According to r2SCAN, La2Ni4ZnGe3 [P-4m2] has a volume-normalised absorption cross-section of a small spherical particle in water over 400–700 nm of 21 μm²/μm³ and a volume-normalised absorption cross-section of a small spherical particle in water over 700–1350 nm of 6.8 μm²/μm³.
At the r2SCAN level, LaAgSi [Immm] shows a ⟨V_Bader⟩(La) of 22.9 Å3, a ⟨V_Bader⟩(Ag) of 23.7 Å3 and a ⟨V_Bader⟩(Si) of 24.3 Å3.
At the r2SCAN level, Ag2As3Se6 [C2/m] shows an interband ε2 averaged over 800–2500 nm of 8.2.
At the r2SCAN level, ScMgPt6 [P4/mmm] shows a main component Vzz of the EFG tensor at Sc of -0.16 ×10²¹ V/m², an asymmetry parameter of the electric field gradient at Sc of 0.00, a size of the Sc NMR quadrupolar coupling CQ of 0.833 MHz, a highest pure quadrupole resonance frequency of scandium of 0.179 MHz, a main component Vzz of the EFG tensor at Mg of 0.06 ×10²¹ V/m² and an asymmetry parameter of the electric field gradient at Mg of 0.00.
According to r2SCAN+rVV10, NaCl-type NdBi has an interband part of Im ε(ω) at a photon energy of 0.5 eV of 4.1, an interband part of Im ε(ω) at a photon energy of 0.75 eV of 12, an interband part of Im ε(ω) at a photon energy of 1 eV of 17, an interband part of Im ε(ω) at a photon energy of 1.25 eV of 14, an interband part of Im ε(ω) at a photon energy of 1.5 eV of 13 and an interband part of Im ε(ω) at a photon energy of 2 eV of 12.
At the r2SCAN level, Rb2GdIrO6 [Fm-3m] shows a main component Vzz of the EFG tensor at Rb of -0.24 ×10²¹ V/m², an asymmetry parameter of the electric field gradient at Rb of 0.00, a size of the Rb NMR quadrupolar coupling CQ of 0.778 MHz, a highest pure quadrupole resonance frequency of rubidium of 0.389 MHz, a main component Vzz of the EFG tensor at Gd of -0.29 ×10²¹ V/m² and an asymmetry parameter of the electric field gradient at Gd of 0.00.
According to r2SCAN+rVV10, TiSbTe4 [C2/m] has a real part of the dielectric constant at a wavelength of 633 nm of 5.7 and an imaginary part of the dielectric function at 633 nm of 12.
According to HSE06, RbAuSiH6 [P1] has a calculated band gap Eg of 4.88 eV.